{"formula": "hexagonal La2O3", "sg": "P-3m1, trigonal", "case": "Y_{La} defect, global-minimum configuration found for each charge state", "xc": "r2SCAN meta-GGA", "remark": "the supercell may bias an open shell's anisotropy; not checked against measurements", "strain derivative of the defect formation energy, dE_f/dε, for biaxial tension in the (001) plane, q = -1, EF at the VBM [meV/%]": -19, "rate of change of the formation energy with uniaxial-stress tensile strain along [100], q = -1, Fermi energy at the valence band edge, lowest value over orientations [meV/%]": -11, "strain coefficient of the formation energy (tension positive) for uniaxial loading along [100] with free lateral relaxation, most positive over orientations, charge -1, Fermi level at EV [meV/%]": 0}
{"formula": "c-In2O3", "case": "vanadium dopant on an indium site, global-minimum configuration found for each charge state", "xc": "r2SCAN meta-GGA", "remark": "the supercell may bias an open shell's anisotropy; not checked against measurements", "lower bound over defect orientations of the formation energy change per unit tensile biaxial strain in the (001) plane, charge +1, Fermi level at VBM [meV/%]": 73, "biaxial strain coefficient of the defect formation energy ((001) plane, tensile positive), highest value over all orientations, charge state +1, Fermi energy at the valence-band edge [meV/%]": 99, "rate of change of the formation energy with uniaxial-stress tensile strain along [110], q = +1, Fermi energy at the valence band edge, lowest value over orientations [meV/%]": 13, "strain coefficient of the formation energy (tension positive) for uniaxial loading along [110] with free lateral relaxation, most positive over orientations, charge +1, Fermi level at EV [meV/%]": 36}
{"formula": "β-Si3N4", "case": "Pt_{Si} defect, global-minimum configuration found for each charge state", "xc": "HSE06 hybrid DFT", "remark": "the supercell may bias an open shell's anisotropy; not checked against measurements", "strain derivative of the defect formation energy, dE_f/dε, for biaxial tension in the (001) plane, q = -1, EF at the VBM [meV/%]": -162, "rate of change of the formation energy with uniaxial-stress tensile strain along [100], q = -1, Fermi energy at the valence band edge, lowest value over orientations [meV/%]": -210, "strain coefficient of the formation energy (tension positive) for uniaxial loading along [100] with free lateral relaxation, most positive over orientations, charge -1, Fermi level at EV [meV/%]": 45}
{"formula": "HfZrO4", "sg": "Pc", "case": "vacancy of O, an ordered alloy, in its lowest form at each charge", "xc": "DD-r2SCAN", "remark": "the supercell may bias an open shell's anisotropy; not checked against measurements", "strain derivative of the defect formation energy, dE_f/dε, for biaxial tension in the (001) plane, q = +1, EF at the VBM [meV/%]": 40, "formation energy strain slope, uniaxial tension ∥ [100], q = +1, EF − E_VBM = 0 [meV/%]": -5}
{"formula": "C-type Y2O3", "case": "Cu_{Y} defect, global-minimum configuration found for each charge state", "xc": "HSE06 hybrid DFT", "remark": "the supercell may bias an open shell's anisotropy; not checked against measurements", "lower bound over defect orientations of the formation energy change per unit tensile biaxial strain in the (001) plane, charge -1, Fermi level at VBM [meV/%]": 18, "biaxial strain coefficient of the defect formation energy ((001) plane, tensile positive), highest value over all orientations, charge state -1, Fermi energy at the valence-band edge [meV/%]": 30, "rate of change of the formation energy with uniaxial-stress tensile strain along [110], q = -1, Fermi energy at the valence band edge, lowest value over orientations [meV/%]": -29, "strain coefficient of the formation energy (tension positive) for uniaxial loading along [110] with free lateral relaxation, most positive over orientations, charge -1, Fermi level at EV [meV/%]": 51}
{"formula": "monoclinic HfO2", "sg": "P21/c, monoclinic", "case": "F_{O}-Vac_{O} pair, global-minimum configuration found for each charge state", "xc": "r2SCAN meta-GGA", "remark": "the pair may not be bound; the supercell may bias an open shell's anisotropy; not checked against measurements", "strain derivative of the defect formation energy, dE_f/dε, for biaxial tension in the (001) plane, q = +2, EF at the VBM [meV/%]": 43, "formation energy strain slope, uniaxial tension ∥ [100], q = +2, EF − E_VBM = 0 [meV/%]": 73}
{"formula": "rutile SnO2", "sg": "P42/mnm, tetragonal", "case": "Ga_{Sn}-Vac_{O} pair, global-minimum configuration found for each charge state", "xc": "HSEsol", "remark": "the supercell may bias an open shell's anisotropy; not checked against measurements", "strain derivative of the defect formation energy, dE_f/dε, for biaxial tension in the (001) plane, q = +2, EF at the VBM [meV/%]": 60, "rate of change of the formation energy with uniaxial-stress tensile strain along [100], q = +2, Fermi energy at the valence band edge, lowest value over orientations [meV/%]": 9, "strain coefficient of the formation energy (tension positive) for uniaxial loading along [100] with free lateral relaxation, most positive over orientations, charge +2, Fermi level at EV [meV/%]": 14}
{"formula": "rutile GeO2", "sg": "P42/mnm", "case": "N on O's site, in its lowest form at each charge", "xc": "HSE06 hybrid DFT", "remark": "the supercell may bias an open shell's anisotropy; not checked against measurements", "slope of the defect formation energy versus biaxial strain in the (001) plane (tensile positive) for charge state 0 [meV/%]": -35, "strain derivative of the defect formation energy under uniaxial tension along [100], charge state 0 [meV/%]": -10}
{"formula": "anatase TiO2", "sg": "I41/amd", "case": "Co on Ti's site, in its lowest form at each charge", "xc": "DD-r2SCAN", "remark": "the supercell may bias an open shell's anisotropy; not checked against measurements", "strain derivative of the defect formation energy, dE_f/dε, for biaxial tension in the (001) plane, q = -1, EF at the VBM [meV/%]": -54, "rate of change of the formation energy with uniaxial-stress tensile strain along [100], q = -1, Fermi energy at the valence band edge, lowest value over orientations [meV/%]": -37, "strain coefficient of the formation energy (tension positive) for uniaxial loading along [100] with free lateral relaxation, most positive over orientations, charge -1, Fermi level at EV [meV/%]": -7}
{"formula": "InGaZnO4", "sg": "P2/m", "case": "Cr on Ga's site, with its cations ordered, in its lowest form at each charge", "xc": "HSE06 hybrid DFT", "remark": "the supercell may bias an open shell's anisotropy; not checked against measurements", "strain derivative of the defect formation energy, dE_f/dε, for biaxial tension in the (001) plane, q = +2, EF at the VBM [meV/%]": 96, "formation energy strain slope, uniaxial tension ∥ [100], q = +2, EF − E_VBM = 0 [meV/%]": 2}
{"formula": "alpha-quartz SiO2", "sg": "P3221", "case": "C on O's site, in its lowest form at each charge", "xc": "r2SCAN meta-GGA", "remark": "the supercell may bias an open shell's anisotropy; not checked against measurements", "strain derivative of the defect formation energy, dE_f/dε, for biaxial tension in the (001) plane, q = -1, EF at the VBM [meV/%]": -51, "rate of change of the formation energy with uniaxial-stress tensile strain along [100], q = -1, Fermi energy at the valence band edge, lowest value over orientations [meV/%]": -42, "strain coefficient of the formation energy (tension positive) for uniaxial loading along [100] with free lateral relaxation, most positive over orientations, charge -1, Fermi level at EV [meV/%]": -6}
{"formula": "baddeleyite (ZrO2)", "case": "Si_{Zr} defect, global-minimum configuration found for each charge state", "xc": "DD-r2SCAN", "remark": "the supercell may bias an open shell's anisotropy; not checked against measurements", "strain derivative of the defect formation energy, dE_f/dε, for biaxial tension in the (001) plane, q = +1, EF at the VBM [meV/%]": 220, "formation energy strain slope, uniaxial tension ∥ [100], q = +1, EF − E_VBM = 0 [meV/%]": -66}
{"formula": "MgO", "sg": "Fm-3m, cubic", "case": "N_{O}-Vac_{Mg} pair, global-minimum configuration found for each charge state", "xc": "DD-r2SCAN", "remark": "the supercell may bias an open shell's anisotropy; not checked against measurements", "lower bound over defect orientations of the formation energy change per unit tensile biaxial strain in the (001) plane, charge -2, Fermi level at VBM [meV/%]": -141, "biaxial strain coefficient of the defect formation energy ((001) plane, tensile positive), highest value over all orientations, charge state -2, Fermi energy at the valence-band edge [meV/%]": -101, "rate of change of the formation energy with uniaxial-stress tensile strain along [110], q = -2, Fermi energy at the valence band edge, lowest value over orientations [meV/%]": -66, "strain coefficient of the formation energy (tension positive) for uniaxial loading along [110] with free lateral relaxation, most positive over orientations, charge -2, Fermi level at EV [meV/%]": -47}
{"formula": "alpha-Al2O3", "sg": "R-3c", "case": "Si on Al's site next to a vacancy of O, in its lowest form at each charge", "xc": "r2SCAN meta-GGA", "remark": "the supercell may bias an open shell's anisotropy; not checked against measurements", "strain derivative of the defect formation energy, dE_f/dε, for biaxial tension in the (001) plane, q = -2, EF at the VBM [meV/%]": -537, "rate of change of the formation energy with uniaxial-stress tensile strain along [100], q = -2, Fermi energy at the valence band edge, lowest value over orientations [meV/%]": -260, "strain coefficient of the formation energy (tension positive) for uniaxial loading along [100] with free lateral relaxation, most positive over orientations, charge -2, Fermi level at EV [meV/%]": -80}
{"formula": "beta-Ga2O3", "sg": "C2/m", "case": "Co on Ga's site, in its lowest form at each charge", "xc": "DD-r2SCAN", "remark": "the supercell may bias an open shell's anisotropy; not checked against measurements", "strain derivative of the defect formation energy, dE_f/dε, for biaxial tension in the (001) plane, q = -1, EF at the VBM [meV/%]": -85, "formation energy strain slope, uniaxial tension ∥ [100], q = -1, EF − E_VBM = 0 [meV/%]": -15}
{"formula": "cubic Sc2O3", "sg": "Ia-3, cubic", "case": "Al_{Sc} defect, global-minimum configuration found for each charge state", "xc": "DD-r2SCAN", "remark": "the supercell may bias an open shell's anisotropy; not checked against measurements", "lower bound over defect orientations of the formation energy change per unit tensile biaxial strain in the (001) plane, charge -1, Fermi level at VBM [meV/%]": 71, "biaxial strain coefficient of the defect formation energy ((001) plane, tensile positive), highest value over all orientations, charge state -1, Fermi energy at the valence-band edge [meV/%]": 76, "rate of change of the formation energy with uniaxial-stress tensile strain along [110], q = -1, Fermi energy at the valence band edge, lowest value over orientations [meV/%]": 13, "strain coefficient of the formation energy (tension positive) for uniaxial loading along [110] with free lateral relaxation, most positive over orientations, charge -1, Fermi level at EV [meV/%]": 45}